* Ca2Ge2O6(O2) [P-1]: r²SCAN volume per atom 14 Å3/atom
* Mn4N3 [C2/c]: r²SCAN volume per atom 10 Å3/atom
* AlHf2O3 [P-1]: r²SCAN volume per atom 13 Å3/atom
* BaV2Sb2 [Pmm2]: r²SCAN maximum magnetic moment on an individual atom 1.70 μB, saturation magnetisation μ_0M_s 0.00 T, magnitude of the spin polarization at the Fermi level 0.00 %
* Au2InSn2Si3 [P-3m1]: r²SCAN volume per atom 23 Å3/atom
* In3SbS4 [P1], non-spin-polarized: r2SCAN+rVV10 computed VBM–CBM gap 0.0 eV
* Mg3RuO5 [Cmc21]: r²SCAN formation energy per atom -2.3 eV per atom
* Ni2NbSi [I4/mmm]: r²SCAN (remark: the magnetic order is undecided) maximum magnetic moment on an individual atom 0.47 μB, saturation magnetisation μ_0M_s 0.22 T, magnitude of the spin polarization at the Fermi level 36 %, FM stabilisation energy against the most favourable competing order 2 meV per magnetic atom
* Nb7S8 [P3m1]: PBEsol+DMFT at 600 K with a fixed double counting, paramagnetic paramagnetic DMFT band gap 0.0 eV, DMFT mass renormalization 1.15, DMFT Sommerfeld coefficient C_el/T per formula unit 27.3 mJ/(mol K²), maximum instantaneous local moment along a single axis (DMFT) 1.70 μB, largest persistent on-site moment along one axis in the paramagnetic DMFT solution 0.22 μB
* CoAuO2 [Cmmm]: r²SCAN formation energy per atom -0.7 eV per atom
* ScInO3 [R3c]: r²SCAN magnetic moment per atom 0.0 Bohr magnetons per atom
* LaMnF6 [P21/c]: r2SCAN+U crystallographic density D_x 4.73 g/cm3, energy above the convex hull of competing phases 25 meV atom⁻¹